Calculated properties

Within r2SCAN molecular dynamics, one impact of a neutral 25 eV Ne atom on clean α-quartz SiO₂(0001) closed with siloxane bridges (incident along the normal, aimed at a point 0.1 Å from the highest Si atom, on a line that passes 1.57 Å from O at the top and 1.51 Å from O 0.1 Å below the top, slab at 0 K, depths below the host's highest atom, negative above it) (remark: one trajectory, not a mean) is found to have a kinetic energy of the projectile (at 0.8 fs) of 25.01 eV, a kinetic energy of the projectile (at 5 fs) of 24.85 eV, a kinetic energy of the projectile (at 9.3 fs) of 23.34 eV, a kinetic energy of the projectile (at 14.5 fs) of 12.48 eV, a kinetic energy of the projectile (at 17.5 fs) of 1.91 eV and a kinetic energy of the projectile (at 27 fs) of 4.34 eV.